Computed values

BaZrO3 (P63/mmc) by DFT-PBE => heat of formation -2.96 eV/atom; vs measured: BaZrO3 (Pm-3m): formation enthalpy = -1779.5 kJ/mol, or -3.6886 eV/atom (298 K)
HfTa (I41/amd) by DFT (r2SCAN) (remark: doubtful: it includes the strain energy of another functional's geometry) => heat of formation 0.18 eV/atom
tetragonal NbTaO5 (I4mm) by DFT (LDA) (remark: doubtful: it includes the strain energy of another functional's geometry) => heat of formation -2.92 eV/atom
rutile TiO2 (P42/mnm) by DFT-PBE => heat of formation -3.03 eV/atom; vs measured: formation enthalpy = -945 kJ/mol, or -3.26 eV/atom (rutile, 298 K)
ReLi2Cl6 (R-3) by rVV10 (remark: not the ground state) => heat of formation -1.34 eV/atom
monoclinic YInTe3 (Cc) by DFT-PBE => heat of formation -0.76 eV/atom
hexagonal SnMoW2S8 (P-6m2) by PBE+D3(BJ) => heat of formation -0.72 eV/atom
HfSi6C7 (R3m) by PET-OMAD-S (machine-learned potential) => heat of formation -0.16 eV/atom
tetragonal In2O2Te (I4/mmm) by DFT-PBE => heat of formation -0.87 eV/atom
hexagonal In6Au4Rb (P-6m2) by DFT-PBEsol => heat of formation -0.27 eV/atom
rhombohedral Ag2GeWSe6 (R3) by DFT-PBE (remark: doubtful: it includes the strain energy of another functional's geometry) => heat of formation -0.10 eV/atom
Ta2Nb3N5 (Immm) by DFT-PBE (remark: doubtful: it includes the strain energy of another functional's geometry) => heat of formation -0.96 eV/atom
trigonal MoVN2 (P-3m1), P-3m1 order with 12% unlike pairs by PET-MAD-S 1.6 (machine-learned potential) => heat of formation -0.91 eV/atom
Ru3Co2Ni3 (P-4m2) by DFT (r2SCAN) (remark: doubtful: it includes the strain energy of another functional's geometry) => heat of formation 0.14 eV/atom
rhombohedral Zn5CaO6 (R3) by DFT (r2SCAN) (remark: doubtful: it includes the strain energy of another functional's geometry) => heat of formation -1.88 eV/atom
Ga2Al3 (Immm) by DFT (r2SCAN) (remark: doubtful: it includes the strain energy of another functional's geometry) => heat of formation 0.07 eV/atom